We ran r²SCAN on NbB<sub>3</sub> (C2/c, No. 15) and found that its nearest-neighbour B–B distance is 1.75 Å and its first-neighbor distance r(Nb–B) is 2.43 Å.
When lanthanum monoxide (Fddd, No. 70) is calculated with r2SCAN+rVV10, the first-neighbor distance r(La–O) is 2.38 Å.
When Y<sub>2</sub>ScAl<sub>2</sub> (Immm, No. 71) is calculated with r²SCAN, the nearest-neighbour Al–Al distance is 2.69 Å, the first-neighbor distance r(Sc–Al) is 2.89 Å and the first-neighbor distance r(Y–Al) is 3.16 Å.
When Mg11Rh4In9 (Cmmm) is calculated with r²SCAN, the first-neighbor distance r(Mg–Rh) is 2.68 Å, the first-neighbor distance r(Rh–In) is 2.85 Å and the first-neighbor distance r(Mg–In) is 2.93 Å.
We ran r²SCAN on SrAl<sub>2</sub>Si<sub>2</sub> (Pnma, No. 62) and found that its first-neighbor distance r(Al–Si) is 2.48 Å and its first-neighbor distance r(Sr–Si) is 3.19 Å.
We ran r²SCAN on Ni<sub>6</sub>Cu<sub>2</sub>Ga (P4<sub>2</sub>/mnm, No. 136) and found that its nearest-neighbour Ni–Ni distance is 2.42 Å, its first-neighbor distance r(Ni–Cu) is 2.46 Å and its first-neighbor distance r(Ni–Ga) is 2.48 Å.
When SrAu3Ge (P4/nmm) is calculated with r²SCAN, the first-neighbor distance r(Au–Ge) is 2.48 Å and the first-neighbor distance r(Sr–Au) is 3.30 Å.
When Li<sub>3</sub>MoO<sub>4</sub> (Pmmn, No. 59) is calculated with r2SCAN+U, the first-neighbor distance r(Mo–O) is 1.81 Å and the first-neighbor distance r(Li–O) is 1.97 Å.
When HfTiSi2O8 (I-4m2) is calculated with r²SCAN, the first-neighbor distance r(Si–O) is 1.61 Å, the first-neighbor distance r(Ti–O) is 2.03 Å and the first-neighbor distance r(Hf–O) is 2.08 Å.
When La<sub>2</sub>FeAl<sub>4</sub>Ge<sub>2</sub> (I4/mmm, No. 139) is calculated with r²SCAN, the first-neighbor distance r(Fe–Al) is 2.48 Å, the first-neighbor distance r(Al–Ge) is 2.82 Å and the first-neighbor distance r(La–Ge) is 3.06 Å.
When Sr<sub>2</sub>Pt<sub>4</sub>CuAl<sub>3</sub> (P-4m2, No. 115) is calculated with r²SCAN, the first-neighbor distance r(Pt–Al) is 2.50 Å, the first-neighbor distance r(Pt–Cu) is 2.56 Å and the first-neighbor distance r(Sr–Pt) is 3.30 Å.
We ran r²SCAN on MgRhZn (Amm2, No. 38) and found that its first-neighbor distance r(Mg–Rh) is 2.60 Å, its first-neighbor distance r(Mg–Zn) is 2.65 Å and its first-neighbor distance r(Rh–Zn) is 2.67 Å.
When Pt<sub>2</sub>AuB (R-3m, No. 166) is calculated with r²SCAN, the first-neighbor distance r(Pt–B) is 2.17 Å and the first-neighbor distance r(Pt–Au) is 2.80 Å.
When BaCoAuP (P4/nmm, No. 129) is calculated with r²SCAN, the first-neighbor distance r(Co–P) is 2.22 Å, the nearest-neighbour Au–Au distance is 2.74 Å and the first-neighbor distance r(Ba–P) is 3.28 Å.
We ran r²SCAN on Sc<sub>4</sub>ZrAu<sub>5</sub> (Pmmm, No. 47) and found that its first-neighbor distance r(Sc–Au) is 2.84 Å and its first-neighbor distance r(Zr–Au) is 2.96 Å.
When GaCrSbO<sub>6</sub> (P4<sub>2</sub>nm, No. 102) is calculated with r2SCAN+U, the first-neighbor distance r(Cr–O) is 1.90 Å, the first-neighbor distance r(Ga–O) is 1.96 Å and the first-neighbor distance r(Sb–O) is 1.97 Å.
We ran r²SCAN on SrPtOsO6 (P312) and found that its first-neighbor distance r(Os–O) is 1.93 Å, its first-neighbor distance r(Pt–O) is 2.00 Å and its first-neighbor distance r(Sr–O) is 2.53 Å.
When MgIn<sub>4</sub>SnSe<sub>8</sub> (R3m, No. 160) is calculated with r2SCAN+rVV10, the first-neighbor distance r(Mg–Se) is 2.57 Å, the first-neighbor distance r(In–Se) is 2.61 Å and the first-neighbor distance r(Sn–Se) is 2.86 Å.
When YHf<sub>4</sub>Ir<sub>5</sub> (P4/mmm, No. 123) is calculated with r²SCAN, the first-neighbor distance r(Hf–Ir) is 2.73 Å and the first-neighbor distance r(Y–Ir) is 3.13 Å.
When SrCa<sub>2</sub>Ni<sub>2</sub> (C2/c, No. 15) is calculated with r²SCAN, the nearest-neighbour Ni–Ni distance is 2.32 Å, the first-neighbor distance r(Ca–Ni) is 2.81 Å and the first-neighbor distance r(Sr–Ni) is 3.21 Å.
When Ti2Pt3Si4 (Cmce) is calculated with r²SCAN, the first-neighbor distance r(Pt–Si) is 2.39 Å and the first-neighbor distance r(Ti–Si) is 2.78 Å.
We ran r2SCAN+rVV10 on Sr<sub>4</sub>Bi<sub>2</sub>S (I4/mmm, No. 139) and found that its first-neighbor distance r(Sr–S) is 2.74 Å and its first-neighbor distance r(Sr–Bi) is 3.33 Å.
When Na<sub>2</sub>AgRhBr<sub>6</sub> (R3, No. 146) is calculated with r2SCAN+rVV10, the first-neighbor distance r(Rh–Br) is 2.51 Å, the first-neighbor distance r(Ag–Br) is 2.77 Å and the first-neighbor distance r(Na–Br) is 2.87 Å.
We ran r²SCAN on Zr<sub>6</sub>Ir<sub>5</sub>Cu (Immm, No. 71) and found that its first-neighbor distance r(Zr–Ir) is 2.82 Å and its first-neighbor distance r(Zr–Cu) is 2.83 Å.
When NbCoRuSn (F-43m, No. 216) is calculated with r²SCAN, the first-neighbor distance r(Co–Sn) is 2.72 Å, the first-neighbor distance r(Nb–Co) is 2.72 Å and the first-neighbor distance r(Nb–Ru) is 2.72 Å.
When Rb<sub>2</sub>LiRuF<sub>6</sub> (Fm-3m, No. 225) is calculated with r²SCAN, the first-neighbor distance r(Ru–F) is 2.01 Å, the first-neighbor distance r(Li–F) is 2.11 Å and the first-neighbor distance r(Rb–F) is 2.91 Å.
When CsThSe2 (P63/mmc) is calculated with r2SCAN+rVV10, the first-neighbor distance r(Th–Se) is 2.98 Å and the first-neighbor distance r(Cs–Se) is 3.54 Å.
When VRh4Zn2In (P4/mmm) is calculated with r²SCAN, the first-neighbor distance r(Rh–Zn) is 2.59 Å, the first-neighbor distance r(V–Rh) is 2.59 Å and the first-neighbor distance r(Rh–In) is 2.69 Å.
When Rb<sub>2</sub>Tm<sub>2</sub>NpSe<sub>6</sub> (C2/m, No. 12) is calculated with r2SCAN+rVV10, the first-neighbor distance r(Tm–Se) is 2.82 Å, the first-neighbor distance r(Np–Se) is 2.83 Å and the first-neighbor distance r(Rb–Se) is 3.42 Å.
When LiCu<sub>6</sub>Al<sub>6</sub> (Immm, No. 71) is calculated with r²SCAN, the nearest-neighbour Cu–Cu distance is 2.47 Å, the first-neighbor distance r(Cu–Al) is 2.50 Å and the first-neighbor distance r(Li–Al) is 2.89 Å.
We ran r²SCAN on Tl<sub>2</sub>Gd<sub>3</sub>Cu<sub>5</sub>S<sub>8</sub> (Cm, No. 8) and found that its first-neighbor distance r(Cu–S) is 2.25 Å, its first-neighbor distance r(Gd–S) is 2.67 Å, its first-neighbor distance r(Tl–Cu) is 2.96 Å and its first-neighbor distance r(Tl–S) is 3.07 Å.
We ran r2SCAN+U on Li2MoOF5 (Cm) and found that its first-neighbor distance r(Mo–O) is 1.69 Å, its first-neighbor distance r(Li–F) is 1.94 Å and its first-neighbor distance r(Mo–F) is 1.97 Å.